Simulation summary

## CoVTa in Ima2
WC results
remark: doubtful: it includes the strain energy of another functional's geometry
energy of mixing from Ta2Co and V2Co in the I4/mcm structure: 29.04 meV/atom

## Ni2Pt in Cmcm
r2SCAN+rVV10 results
density of states within about 0.2 eV of the Fermi level: 1.113 states/eV per atom
spin polarisation near the Fermi level: -76.02 %
largest spin moment on one atom: 0.894 μB

## Pd4Cr in I4/m, (110)-oriented surface, 8.6 Å thick film
HSE06 results
remark: not the ground state
net moment: 0.7 μB/atom

## Sn2PbCaTe4 in Imma
r2SCAN results
lattice constant a: 9.091 Å
lattice constant b: 9.116 Å
lattice constant c: 12.88 Å
density: 6.192 g/cm³
mean distance to the nearest neighbour: 3.201 Å
mean distance from Te to its 6 nearest neighbours: 3.219 Å

## NiAs-type BaO in P63/mmc, (11-20) surface, 11.2 Å film
SCAN+rVV10 results
remark: doubtful: it includes the strain energy of another functional's geometry
surface energy: 0.8 J/m2

## Y2Se2Te in Immm
WC results
remark: doubtful: it includes the strain energy of another functional's geometry
energy of formation: -1.7 eV/atom

## Ge4Si9C in Cm, neutral Si-on-Ge antisite (SiGe) (next to 4 Si), 28 atoms per supercell
GFN1-xTB (tight binding) results
density of states within about 0.4 eV of the Fermi level: 0.087 states/eV per atom

## antifluorite Mg2C, Pd-for-Mg substitution (PdMg), doped with 3.85% palladium
DSH results
calculated widest gap near the Fermi level: 0.840 eV
calculated gap between filled and empty levels: 0.460 eV
net spin moment of the cell: 2 μB
largest spin moment on one atom: 0.488 μB